DFT results

| compound | symmetry | case | theory | remark | result |
|---|---|---|---|---|---|
| MoIr3 | P63/mmc | Cr substituting for Ir, 1 in 18 | SCAN+rVV10 | doubtful: it includes the strain energy of another functional's geometry | ΔE_sub 0.12 eV |
| HfZr2TiS6O2 | #5 | - | DFT-PBEsol | - | formation energy per atom -1.71 eV atom⁻¹ |
| Hf2NbC3 | #139 | - | DFT-PBEsol | - | calculated VBM–CBM gap 0.00 eV |
| Sr2Cu3O5 | #65 | In atom occupying a Cu lattice site (site 1 of 2), 1 in every 12 substituted | hybrid DFT (HSE06) | - | average DOS within approximately ±0.4 eV of the Fermi level 0.109 states/eV per atom |
| ordered Nb3Al0.5Ga0.5 | #200 | - | DFT (LDA) | - | average DOS within approximately ±0.4 eV of the Fermi level 1.289 states/eV per atom |
| La2AgSi2 | #127 | - | DFT (r2SCAN) | - | unit-cell edge length a 7.383 Å; unit-cell parameter c 4.509 Å |
| Au7Zn2Ga2 | Imm2 | (010) surface, 18.5 Å film | hybrid DFT (HSE06) | - | average DOS within approximately ±0.2 eV of the Fermi level 0.238 states/eV per atom |
| AgAl | #12 | neutral interstitial O atom, 24-atom supercell, Ag-rich conditions | hybrid DFT (HSE06) | doubtful: it includes the strain energy of another functional's geometry | defect formation enthalpy ΔHf -3.40 eV |